DFT results

HfRu6Sn (P4/mmm) was studied in r2SCAN, where its formation energy per atom equals 0.03 eV per atom.

hexagonal K3Bi (P63/mmc) was studied in r2SCAN, where its calculated minimum direct band gap equals 0.453 eV.

Within LDA, Ca2V3O8 (C2/m) (-0.75% biaxial strain in the (001) plane) is found to have a N(E) within ~0.4 eV of EF of 0.450 states/eV per atom, a spin polarization around the Fermi energy of 93.71 % and a largest local spin magnetic moment μ_spin of 1.069 μB.

Ni11SbAs2 (Amm2) was studied in PBE, where its formation energy per atom equals -0.11 eV per atom.

Within MACE-MPA-0 (machine-learned potential), Cd6SSeTe4 (P-3m1) is found to have a stiffness matrix element C44 of 19.50 GPa, a Poisson's ratio (Hill) of 0.331, an isotropic aggregate VP of 3.195 km/s, a shear sound speed (polycrystalline) of 1.607 km/s and a ΘD (elastic) of 179.5 K.

ZrSiC2 (Pmm2) was studied in MS2, where its N(E) within ~0.2 eV of EF equals 0.403 states/eV per atom.

Within rev-vdW-DF2, TaNb5C3Se6 (Cm) is found to have a N(E) within ~0.4 eV of EF of 0.251 states/eV per atom.

Li3Mg (I4/mmm) was studied in PBEsol, where its formation energy per atom equals -0.03 eV per atom.